{"formula": "BaSrZnAl", "sg": "R3m", "xc": "MACE-MPA-0 (machine-learned potential)", "remark": "doubtful: it relaxed to a cell whose proportions differ from the given one's by over 8%", "elastic constant C44 [GPa]": 5.61, "Poisson's ratio (Hill average)": 0.259, "longitudinal speed of sound in a polycrystal [km/s]": 2.745, "transverse speed of sound in a polycrystal [km/s]": 1.565, "elastic Debye temperature [K]": 153.2}
{"formula": "MgCd₃Zn₂Te₅Se", "sg": "Cm", "xc": "r2SCAN", "electron effective mass [electron masses]": 0.14}
{"formula": "VPd₂Au₂(110) surface", "sg": "I4/mmm", "case": "3.9 Å thin film", "xc": "r²SCAN+SOC", "calculated band gap [eV]": 0.00}
{"formula": "TiRh₆Al₅", "sg": "Cmmm", "xc": "LDA", "remark": "doubtful: it includes the strain energy of another functional's geometry", "formation energy [eV per atom]": -1.07}